First-principles data

With DFT-PBE, we obtain for monoclinic AlN<sub>6</sub>Sc<sub>5</sub>(1 0 0) surface (No. 12) (20.1 Å film) a surface energy of 1.05 J/m2. Calculations on cubic AgSe(1 1 0) surface (No. 216) (10.3 Å film) with CHGNet 0.3.0 (machine-learned potential) yield a surface energy of 0.15 J/m2. With PET-OMat-S (machine-learned potential), we obtain for orthorhombic Si<sub>4</sub>TiV(0 1 0) surface (No. 38) (6.9 Å film) a surface energy of 1.83 J/m2. With DFT-PBEsol, we obtain for the (100) surface of PdNiGeSi (Pmn21) (3.4 Å film) a surface energy of 1.48 J/m2.